Computed values

HfPtCuSi2 (I-4m2); MACE-MPA-0 (machine-learned potential); elastic stiffness coefficient c44: 67.57 GPa; νH: 0.349; isotropic aggregate VP: 4.891 km s⁻¹; polycrystalline transverse sound velocity: 2.353 km s⁻¹; Debye temperature derived from elastic moduli: 319.8 K
Rb4BeP2 (R-3m); PET-MAD-S 1.6 (machine-learned potential); elastic stiffness coefficient c44: 4.56 GPa; νH: 0.323; isotropic aggregate VP: 3.125 km s⁻¹; polycrystalline transverse sound velocity: 1.597 km s⁻¹; Debye temperature derived from elastic moduli: 161.6 K
trigonal Cd2Mn2SeTe3 (P3m1); PET-OMat-S (machine-learned potential) (remark: not the ground state); elastic stiffness coefficient c44: 10.66 GPa; νH: 0.347; isotropic aggregate VP: 3.277 km s⁻¹; polycrystalline transverse sound velocity: 1.585 km s⁻¹; Debye temperature derived from elastic moduli: 166.5 K
RbCd2BO3Br2 (R32); SevenNet-l3i5 (machine-learned potential); elastic stiffness coefficient c44: 4.82 GPa; νH: 0.326; isotropic aggregate VP: 3.073 km s⁻¹; polycrystalline transverse sound velocity: 1.562 km s⁻¹; Debye temperature derived from elastic moduli: 169.6 K
trigonal Hg5MgS4Te2 (P3m1); r²SCAN; elastic stiffness coefficient c44: 11.67 GPa; νH: 0.371; isotropic aggregate VP: 3.154 km s⁻¹; polycrystalline transverse sound velocity: 1.428 km s⁻¹; Debye temperature derived from elastic moduli: 157.1 K
rhombohedral ordered In0.75Al0.25Bi (R3m); PET-OMAD-S (machine-learned potential); elastic stiffness coefficient c44: 14.54 GPa; νH: 0.306; isotropic aggregate VP: 2.889 km s⁻¹; polycrystalline transverse sound velocity: 1.527 km s⁻¹; Debye temperature derived from elastic moduli: 153.4 K
rhombohedral KLuTe2 (R-3m); SevenNet-l3i5 (machine-learned potential); elastic stiffness coefficient c44: 13.99 GPa; νH: 0.275; isotropic aggregate VP: 2.931 km s⁻¹; polycrystalline transverse sound velocity: 1.633 km s⁻¹; Debye temperature derived from elastic moduli: 165.2 K
trigonal Y3ScC2S2 (P3m1); PET-OMat-S (machine-learned potential); elastic stiffness coefficient c44: 70.27 GPa; νH: 0.226; isotropic aggregate VP: 6.712 km s⁻¹; polycrystalline transverse sound velocity: 3.996 km s⁻¹; Debye temperature derived from elastic moduli: 500.3 K
Zr4Au (I4/mmm); EAM (force field); elastic stiffness coefficient c44: 42.08 GPa; νH: 0.385; isotropic aggregate VP: 4.056 km s⁻¹; polycrystalline transverse sound velocity: 1.756 km s⁻¹; Debye temperature derived from elastic moduli: 208.8 K
tetragonal CsNaZn2P2 (P4mm); PET-OMat-S (machine-learned potential); elastic stiffness coefficient c44: 6.82 GPa; νH: 0.290
GaAl4As2Bi3 (I-4m2); PBEsol; elastic stiffness coefficient c44: 31.61 GPa; νH: 0.284; isotropic aggregate VP: 3.895 km s⁻¹; polycrystalline transverse sound velocity: 2.140 km s⁻¹; Debye temperature derived from elastic moduli: 233.7 K
CsCdAs (P4/nmm); PBEsol; elastic stiffness coefficient c44: 10.16 GPa; νH: 0.228; isotropic aggregate VP: 2.644 km s⁻¹; polycrystalline transverse sound velocity: 1.570 km s⁻¹; Debye temperature derived from elastic moduli: 165.4 K
tetragonal HfIn2Ga (I-4m2); PET-OMat-S (machine-learned potential); elastic stiffness coefficient c44: 27.88 GPa; νH: 0.312; isotropic aggregate VP: 3.544 km s⁻¹; polycrystalline transverse sound velocity: 1.851 km s⁻¹; Debye temperature derived from elastic moduli: 223.3 K
CsSrInBr6 (P312); PET-MAD-S 1.6 (machine-learned potential); elastic stiffness coefficient c44: 6.31 GPa; νH: 0.363; isotropic aggregate VP: 2.351 km s⁻¹; polycrystalline transverse sound velocity: 1.091 km s⁻¹; Debye temperature derived from elastic moduli: 104.3 K
tetragonal BeSiSb2 (I-42d); PET-OMAD-S (machine-learned potential); elastic stiffness coefficient c44: 47.00 GPa; νH: 0.243; isotropic aggregate VP: 4.719 km s⁻¹; polycrystalline transverse sound velocity: 2.751 km s⁻¹; Debye temperature derived from elastic moduli: 314.4 K
Mg3CdZn2S6 (P3m1); PET-MAD-S 1.6+D3(BJ) (machine-learned potential); elastic stiffness coefficient c44: 17.69 GPa; νH: 0.351; isotropic aggregate VP: 5.361 km s⁻¹; polycrystalline transverse sound velocity: 2.566 km s⁻¹; Debye temperature derived from elastic moduli: 307.8 K
tetragonal Tl2Ga2AlAs5 (I-4m2); PET-OMAD-S (machine-learned potential); elastic stiffness coefficient c44: 34.32 GPa; νH: 0.301; isotropic aggregate VP: 3.829 km s⁻¹; polycrystalline transverse sound velocity: 2.041 km s⁻¹; Debye temperature derived from elastic moduli: 230.5 K
Cu2InGaS4 (I-42m); PBEsol; elastic stiffness coefficient c44: 42.98 GPa; νH: 0.330; isotropic aggregate VP: 5.147 km s⁻¹; polycrystalline transverse sound velocity: 2.591 km s⁻¹; Debye temperature derived from elastic moduli: 321.6 K
rhombohedral RbNaCdSnCl6 (R3); PET-MAD-S 1.6 (machine-learned potential); elastic stiffness coefficient c44: 9.92 GPa; νH: 0.364; isotropic aggregate VP: 3.472 km s⁻¹; polycrystalline transverse sound velocity: 1.606 km s⁻¹; Debye temperature derived from elastic moduli: 175.5 K
TiGaAs (P4/nmm); PET-OMat-S (machine-learned potential); elastic stiffness coefficient c44: 7.68 GPa; νH: 0.384
tetragonal LaRh2B2N (I4/mmm); MACE-MPA-0 (machine-learned potential); elastic stiffness coefficient c44: 68.87 GPa; νH: 0.310; isotropic aggregate VP: 6.096 km s⁻¹; polycrystalline transverse sound velocity: 3.198 km s⁻¹; Debye temperature derived from elastic moduli: 458.9 K
Li4BaSb2 (R-3m); SevenNet-0+D3(BJ) (machine-learned potential); elastic stiffness coefficient c44: 11.91 GPa; νH: 0.287; isotropic aggregate VP: 3.690 km s⁻¹; polycrystalline transverse sound velocity: 2.018 km s⁻¹; Debye temperature derived from elastic moduli: 234.9 K
tetragonal Ta3B2 (P4/mbm); PET-OMAD-S (machine-learned potential); elastic stiffness coefficient c44: 179.7 GPa; νH: 0.228; isotropic aggregate VP: 5.552 km s⁻¹; polycrystalline transverse sound velocity: 3.296 km s⁻¹; Debye temperature derived from elastic moduli: 469.6 K
trigonal ordered Cd0.2Zn0.8Te (P3m1); PET-OMat-S (machine-learned potential); elastic stiffness coefficient c44: 16.47 GPa; νH: 0.299; isotropic aggregate VP: 3.485 km s⁻¹; polycrystalline transverse sound velocity: 1.865 km s⁻¹; Debye temperature derived from elastic moduli: 197.6 K